First-principles data

BEEF-vdW gives TiWCoRu₅Al₄ (space group Pmm2, orthorhombic) (remark: doubtful: it includes the strain energy of another functional's geometry) an enthalpy of mixing ΔH_mix from the Pmmm end members TiWRu₆Al₄ and TiWCo₆Al₄ of -3.495 meV atom⁻¹.